DFT results

With PBEsol, we obtain for In₂GaN₂As (P3m1, No. 156) (remark: without LO-TO splitting) an ω_max(Γ) of 581 cm^-1. Calculations on D03 Cu₃Al (-0.75% uniaxial strain along [111]) with r²SCAN (remark: without LO-TO splitting) yield an ω_max(Γ) of 311 cm^-1. With PBEsol, we obtain for IrRhZnGa (F-43m, No. 216) (-3% biaxial strain in the (110) plane) (remark: without LO-TO splitting) an ω_max(Γ) of 270 cm^-1. With PBEsol, we obtain for CdHOBr (P6₃mc, No. 186) (+4.5% biaxial strain in the (0001) plane) (remark: without LO-TO splitting) an ω_max(Γ) of 3545 cm^-1. Calculations on Mg₂HgZn₂Te₅ (R3m, No. 160) with PBEsol (remark: without LO-TO splitting) yield an ω_max(Γ) of 281 cm^-1. Calculations on LaAgZnIn (F-43m, No. 216) with MACE-MPA-0 (machine-learned potential) (remark: without LO-TO splitting) yield an ω_max(Γ) of 130 cm^-1. With PET-MAD-S 1.6 (machine-learned potential), we obtain for CdY₃N (Pm-3m, No. 221) (remark: without LO-TO splitting) an ω_max(Γ) of 380 cm^-1. With PET-OMat-S (machine-learned potential), we obtain for FeNi₄ (Immm, No. 71) (-1.5% biaxial strain in the (100) plane) (remark: without LO-TO splitting) an ω_max(Γ) of 280 cm^-1.